vdW-DF2 predicts that N2H4 adsorbed on Ru(0001) bearing a monolayer H overlayer in fcc hollows (not dissociated, surface concentration 0.99E14 cm-2) (remark: not checked against measurements) has an adsorption energy, negative when adsorption is favourable of -0.40 eV.
optB88-vdW//rev-vdW-DF2 gives CH2CHCCH on Al-terminated θ-CuAl2(001) (remark: the same calculation in rev-vdW-DF2 missed its lab check) a surface binding energy of the adsorbate, Eb (negative if bound) of -2.71 eV and a formation energy with CH4(g) and H2(g) as reference states of 4.08 eV.